Computed values

Crystal & Symmetry & Case & Functional & Remark & Result \\
\hline
pair of neutral Mo and Ta atoms in vacuum & - & lowest electronic state found, classical scattering by the repulsive part of the potential, by centre-of-mass energy & scalar-relativistic r2SCAN & not checked against measurements & transport cross-section σ$_{tr}$ at E = 100 eV 4.61 Å²; transport cross-section σ$_{tr}$ at E = 300 eV 3.16 Å²; transport cross-section σ$_{tr}$ at E = 1000 eV 1.88 Å²; transport cross-section σ$_{tr}$ at E = 3000 eV 1.06 Å² \\
gas-phase electron-impact dissociative ionization e + CHF$_2$CN → CF$_2$CN⁺ + H + 2e & - & parent molecule: difluoroacetonitrile & CCSD(T)//ωB97X-D3(BJ) & - & thermochemical reaction threshold ΔE(0 K) 13.62 eV \\
Si(100)(2×1) with two H atoms per dimer (one on each Si) & - & etch step H2O2(g) → H2O (near the surface, with no covalent bond to it) + O (on the site's own Si and its neighbour Si), with the surface's Si-Si parted (the first reaction of H2O2 near the Si-O back bond of (*O)(*Si)(*SiH)SiH; O inserted in one of its back bonds), 1.18 nm² cell & rev-vdW-DF2//r2SCAN+rVV10 & not checked against measurements & adsorption energy E$_{ads}$ before reaction (negative = exothermic) -0.33 eV; product energy minus the sum of the isolated reactant energies -5.46 eV \\
wurtzite GaN & P63mc & vacancy of Ga next to interstitial H, charge -1, spin 1/2, about C1 symmetry, nucleus: N with 3 Ga at 1.93 to 1.94 Å, with the most spin & r2SCAN on HSE06 geometries & in a test radical the isotropic part was over 25% off the all-electron value & isotropic hyperfine parameter A$_{iso}$ of ¹⁴N 57.7 MHz; b(¹⁴N) in A∥ = a + 2b 35.9 MHz \\
amorphous multicomponent oxide with In, Ga and Zn cations in a mole ratio of 1:3:2 & - & Ga atom (bonded to 4 O at 1.79 to 1.91 Å), defect-free, quenched sample 5 & DFT-r2SCAN & such values missed their lab check; a learned potential made the glass & C_Q (e²qQ/h) of ⁷¹Ga 22.3 MHz; EFG asymmetry parameter η 0.60 \\
wurtzite Al$_{0.67}$Sc$_{0.33}$N alloyed with Zn and Hf at 8.33% and 8.33% of the cation sites, respectively & - & stress-free, one quasi-random Al24Sc16Hf4Zn4N48 cell & DFT-HSE06 & - & piezoelectrically stiffened longitudinal sound velocity along the c axis 7.32 km/s \\
amorphous multicomponent oxide with In, Ga and Zn cations in a mole ratio of 1:3:6 & - & O atom (neighbours Zn at 1.88 Å (which has 3 O), Ga at 1.97 Å (4 O), Zn at 2.04 Å (4 O), Zn at 2.07 Å (4 O); 2.38 Å from the defect) at an O vacancy (charge +2; the missing O was bonded to 1 Ga and 3 Zn; nearest metals Ga at 2.1 Å, Zn at 2.4 Å, Zn at 2.4 Å, Zn at 2.6 Å and Zn at 2.9 Å) & HSE06 on r2SCAN geometries & such values missed their lab check; a learned potential made the glass; includes a lasting rearrangement of the glass & ¹⁷O quadrupolar coupling constant C_Q 1.57 MHz; EFG asymmetry parameter η 0.25 \\
AlCpI2 adsorbed on Al/Sc-terminated Al3Sc(111) & - & - & RPBE//rev-vdW-DF2 & the same calculation in rev-vdW-DF2 missed its lab check & energy of adsorption (negative = exothermic) -0.89 eV; formation energy w.r.t. Al(s) + CH$_4$(g) + HI(g) + H$_2$(g) 3.73 eV \\
one F atom on free-standing monolayer 1H-MoS2 with O in place of one S of the upper face & - & - & RPBE-D3(0) on r2SCAN+rVV10 geometries & barely checked against measurements & binding energy at the most stable site (relative to the free atom, positive if bound) 1.43 eV; energy relative to ½ F2 (at its deepest site) -0.46 eV \\
gas-phase fragmentation of the CHBrI⁻ anion to CBrI⁻ and atomic hydrogen & - & - & ωB97M-V//ωB97X-D3(BJ) & not checked against measurements & energy of dissociation at 0 K 3.57 eV \\
Si0.5Ge0.5(100)-(2×1), with one H on each dimer atom & - & band of the Ge-H stretch of GeH bonded to Ge and two Si (one mode per cell) at the reacting site after the step Si-H* + HfCl4 → Si-HfCl3* + HCl, 1.2 nm² cell & DFT-PBEsol & not checked against measurements; one random arrangement of the alloy; the product may have lower forms & IR intensity per cell from the dynamic dipole normal to the surface 10 km/mol \\
O vacancy near the amorphous Al$_2$O$_3$/amorphous In$_3$GaZn$_2$O$_8$ interface & - & 1.3 Å into the amorphous In3GaZn2O8 from interface 1, total charge +2, reaction: H in the O vacancy + H on a nearby anion → the vacancy + H2 & HISS + transition-state theory with a kT/h prefactor & one path at one site in one model; not checked against measurements & log10(k$_{forward}$ [s⁻¹]), ZPE included, at 125 °C -2.4; log10(k$_{forward}$ [s⁻¹]), ZPE included, at 400 °C 4.1; log10(k$_{reverse}$ [s⁻¹]) at 125 °C, incl. ZPE 6.2; log10(k$_{reverse}$ [s⁻¹]) at 400 °C, incl. ZPE 9.2 \\
H adatom on clean IrO$_2$(110) & - & coverage 0.83 per nm² & rev-vdW-DF2 & the same calculation in r2SCAN+rVV10 missed its lab check; the thin slab distorts & adsorption energy, defined as E(adsorbate/surface) − E(surface) − E(free adsorbate) -3.71 eV; adsorption energy referenced to half a gas-phase H$_2$ molecule -1.28 eV \\
tetragonal O$_2$Zr & - & Pd-for-Zr substitution, with the pure elements as reservoirs & r2SCAN with HSE06 band edges & not checked against measurements & formation energy with the Fermi level at midgap 10.99 eV; favored charge state for the Fermi level at the gap center -2 e \\
amorphous InGaZnO$_4$ with 3.4 oxygen atoms per nm² of its clean surface exchanged for chlorine at 2 Cl per O & - & removal of one surface atom as InCl3(g), 1.16 nm² cell & r2SCAN+rVV10 & not checked against measurements; a rebuilt layer, which a real surface needn't reach; an upper bound; one patch of a glass that a learned potential made & ΔE$_{removal}$ at the most favorable site found, with any ligands drawn from the surface 4.47 eV \\
a-Si$_3$N$_4$ with 4.3 NH$_2$/nm² and 4.3 NH/nm² & - & reaction Ru(chd)(CO)3 → Ru(chd)(CO)2* + CO (Ru(chd)(CO)3 = tricarbonyl(1,3-cyclohexadiene)ruthenium) at a full inhibitor layer of acetic acid (bound by AcOH + NH2* → C2H3O2* + NH3; 4.3 per nm²), less one molecule per cell,, 1.16 nm² cell, gas at 10 Pa & transition-state theory on HSE06-D3(BJ)//r2SCAN+rVV10 & not checked against measurements; its edge-sharing tetrahedra may be unusually reactive; one patch of a glass that a learned potential made; the slab has a lower form; with estimated vibrations & E$_A$ (Arrhenius) for volatile product desorption at 250 °C 0.20 eV; 250 °C desorption rate constant of the gaseous product, as log10(k/s⁻¹) 12.1 \\
monoclinic (P21/c) HfO2 with Lu on 6.25% of the cation sites and compensating vacancies on 1.56% of the O sites & - & stress-free, one quasi-random Hf30Lu2O63 cell & DFT-r2SCAN & not checked against measurements & ΔE vs. Pca2_1 -55.4 meV per formula unit \\
AlNi & Pm$\bar{3}$m & freestanding 1.07 nm thick membrane with (111) surface orientation, made, 13 atomic layers, both faces Al-terminated, with 7.1 H atoms/nm² adsorbed in an ordered layer on the top face & DFT-r2SCAN & not checked against measurements & surface binding energy per adsorbed H atom with respect to ½ H$_2$ (negative if favourable, not ZPE-corrected) -0.24 eV \\
reaction 4 Zn(C2H5)2(g) + MoBr4(g) → Mo(s) + 4 Zn(C2H5)Br(g) + 4 C2H4(g) + 2 H2(g) & - & - & CCSD(T) with measured sublimation enthalpies & - & change in enthalpy on reaction, ΔH, at 298 K -1.73 eV \\
amorphous SiO2 with 4.1 OH per nm² & - & benzenethiol adsorbed, 1.45 nm² cell & transition-state theory on r2SCAN+rVV10 & not checked against measurements; one patch of a glass that a learned potential made; the slab has a lower form & Arrhenius activation energy E$_a$,des for desorption of the intact molecule, T = 250 °C 0.83 eV; log₁₀ of the Arrhenius prefactor for desorption of the intact molecule, in s⁻¹, at 250 °C 17.4; log10 of the molecular desorption rate constant in s⁻¹ at 150 °C 7.6; log10 of the molecular desorption rate constant in s⁻¹ at 250 °C 9.5; log10 of the molecular desorption rate constant in s⁻¹ at 350 °C 10.7; log10 of the molecular desorption rate constant in s⁻¹ at 450 °C 11.6 \\
gas-phase dissociative ionization e⁻ + CuH(dmap) → Cu(dmap)⁺ + H + 2 e⁻ & - & dmap: 1-dimethylamino-2-propoxo & PBE0-D3(BJ)//ωB97X-D3(BJ) & not checked against measurements & thermochemical reaction threshold ΔE(0 K) 9.20 eV \\
polar orthorhombic (Pca21) ZrO$_2$ with Mn on 6.25% of the cation sites and compensating vacancies on 3.12% of the O sites & - & stress-free, one quasi-random Zr30Mn2O62 cell, uniform polarization reversal with the polar and spacer layers swapping roles & DFT (LDA) & the same calculation in r2SCAN+rVV10 missed its lab check; real films switch at far lower fields & forward intrinsic coercive field (maximum-slope estimate from the switching path) 10.5 MV/cm; E$_c$,int from the path's maximum slope, backward direction 5.8 MV/cm \\
H$_2$ on CO-precovered Ru(0001) (9.8 CO/nm²) & - & 1.02 nm² cell & optB88-vdW//rev-vdW-DF2 & the same calculation in rev-vdW-DF2 missed its lab check on clean surfaces & energy of adsorption (negative = exothermic) -0.32 eV \\
OH-terminated amorphous Al$_2$O$_3$ (7.2 OH nm⁻²) & - & CF3C2H4SH adsorbed, 1.11 nm² cell & transition-state theory on HSE06-D3(BJ)//r2SCAN+rVV10 & not checked against measurements; one patch of a glass that a learned potential made; the slab has a lower form & Arrhenius activation energy E$_a$,des for desorption of the intact molecule, T = 250 °C 0.86 eV; log10 of the molecular desorption rate constant in s⁻¹ at 150 °C 7.7; log10 of the molecular desorption rate constant in s⁻¹ at 250 °C 9.7; log10 of the molecular desorption rate constant in s⁻¹ at 350 °C 11.0; log10 of the molecular desorption rate constant in s⁻¹ at 450 °C 12.0 \\